Computed values

crystal & symmetry & system & method & remark & specific surface energy [J/m^2] & measured \\
\hline
rock-salt HfC & Fm-3m & (110) surface, 8.2 Å film & SevenNet-l3i5 (machine-learned potential) & - & 3.2 & HfC (phase not stated): mean surface energy = 1.825 J/m² (1773 K, multiphase equilibrium) \\
VTiSi$_{4}$(010) surface & P2/c & slab thickness = 16.9 Å & DFT-r2SCAN & doubtful: it includes the strain energy of another functional's geometry & 2.0 & - \\
wurtzite GaN(10$\bar{1}$0) surface & P6$_{3}$mc & slab thickness = 11.0 Å & PET-MAD-S 1.6 (machine-learned potential) & - & 1.8 & - \\
Hg$_{2}$Cd$_{2}$S$_{3}$Se(11$\bar{2}$0) surface & P3m1 & slab thickness = 6.4 Å & DFT-PBEsol & doubtful: it includes the strain energy of another functional's geometry & 0.4 & - \\